r²SCAN+SOC gives the (100) surface of YPd2Si [Pnma] (3.6 Å film) (remark: doubtful: it includes the strain energy of another functional's geometry) a surface formation energy of 1.62 J m⁻².
AM05 predicts that potassium dioxodithiomolybdate [C2/c] has a calculated maximum bandgap in the neighbourhood of the Fermi energy of 2.187 eV and a calculated ε(lowest unoccupied) − ε(highest occupied) of 2.187 eV.
MACE-MPA-0 (machine-learned potential) predicts that substitutional Ag on the Mo site (Ag(Mo)) (site 2 of 2) in molybdenum mononitride [P63/mmc] (substitution level 1/16) has a ΔE_sub of 4.18 eV.
OFR2 predicts that HfSc3 [Pmmn] has a density of states within about 0.4 eV of the Fermi energy of 1.481 states/eV per atom.
HSE12s gives PbCoIrMn [Imm2] a density of states within about 0.4 eV of the Fermi energy of 0.356 states/eV per atom, a spin polarization near the Fermi level of -5.39 % and a maximum local spin moment of 4.408 μ_B.
DFT (LDA) predicts that Mg5Zn3O8 [Pm] (remark: doubtful: it includes the strain energy of another functional's geometry) has a heat of formation of -2.51 eV atom⁻¹.
DFT-HSE06 predicts that HP-Bi2O3 [P31c] has a calculated maximum bandgap in the neighbourhood of the Fermi energy of 2.732 eV and a calculated ε(lowest unoccupied) − ε(highest occupied) of 2.732 eV. Measurements on Bi2O3 (α, monoclinic, P21/c) find a band gap of 2.8 eV.
DFT-r2SCAN predicts that Cd5STe3Se [Cm] has a heat of formation of -0.49 eV atom⁻¹.
EAM (force field) predicts that an Al8Ag(101) slab [I4/mmm] (t_film = 10.9 Å) has a surface formation energy of 1.08 J m⁻².
HISS predicts that a neutral Ta-on-Te antisite defect (Ta(Te)) (site 2 of 3) in W3TaS5Te3 [Pm] (simulation box of 24 atoms) has a density of states within about 0.4 eV of the Fermi energy of 0.120 states/eV per atom.
DFT-PBEsol gives substitutional Cd on the Cu site (Cd(Cu)) (6-fold site) in Cu7LaO12 [Im-3] (substitution level 1/14) a ΔE_sub of 0.14 eV.
DFT-r2SCAN gives substitutional P on the Ge site (P(Ge)) (site 2 of 5) in Sn2Ge5 [P-1] (substitution level 1/20) a length of lattice vector a of 4.212 Å, a b of 5.905 Å, a length of lattice vector c of 15.14 Å, an average distance from the dopant site to its 4 nearest neighbors of 2.449 Å and a relative change in volume per atom of 0.012 %.